Computed values

formula	symmetry	system	method	result
Ca2LuNbO6	P21/c	-	DFT (r2SCAN)	energy to create one oxygen vacancy on a crystal facet 6.00 eV
Sr2Ir2O7	Fd-3m	(110) surface	DFT (r2SCAN)	E_surf 1.10 J/m2
GdCo4B	P6/mmm	-	DFT (r2SCAN)	K0 160 GPa
ScTi2N2	Immm	-	DFT (r2SCAN)	E_form -1.70 eV per atom